Calculated properties

At the LDA on r2SCAN+rVV10 geometries level, a freestanding HfO2 thin film with (111) orientation and 5 cation layers derived from the R3 bulk structure (indices referred to a 5.1 × 5.1 × 5.1 Å cell, clean surfaces, faces labeled by the as-cut polarization) (remark: not checked against measurements; the film left that phase as it relaxed, and what it became depends on the search) shows a surface excess energy per unit area relative to the parent crystal, averaged over both sides of 1.159 J/m^2, a relative energy with the bulk monoclinic (P21/c) phase set to zero of 501.5 meV per cation and an electron potential energy in vacuum outside the positive polar surface minus that outside the negative one of -2.05 eV.
According to LDA on r2SCAN+rVV10 geometries, a Pca2_1 Hf0.5Zr0.5O2 (001) slab in vacuum (6 cation layers) (polar along c, alternating Hf/Zr cation planes, 26 Å² surface cell with 2 HCl added per face, faces named after the polarization direction as cut) (remark: not checked against measurements; the film left that phase as it relaxed, and what it became depends on the search) has a surface excess energy per unit area relative to the parent crystal and gaseous HCl at 0 K, averaged over both sides of -0.471 J/m^2 and a relative energy ΔE taking the bulk m-phase (P21/c) and isolated HCl at 0 K as zero of -85.7 meV per cation.
At the r2SCAN+rVV10 level, a freestanding ZrO2 thin film with (111) surfaces and 5 cation layers derived from the cubic P-43m structure (at -6% biaxial strain, bare, held to its symmetry) (remark: not checked against measurements; includes the effect of the field from its faces' net charge; keeps its phase only while its symmetry is held) shows a slab excess energy over the equally strained bulk, divided by the combined area of both faces of 0.919 J/m^2, a formation energy from unstrained monoclinic (P21/c) bulk of 498.5 meV per cation and an E − E_min (E_min: lowest energy found for this film) of 98 meV per cation.